{"formula": "tetragonal Hg2Cd2ZnSe5", "sg": "I-4m2", "xc": "r2SCAN+rVV10", "bulk over shear modulus": 3.59, "longitudinal sound speed [km/s]": 3.37, "transverse sound speed [km/s]": 1.52, "mean sound speed [km/s]": 1.72, "Debye temperature [K]": 170, "minimum lattice thermal conductivity [W/(m K)]": 0.39}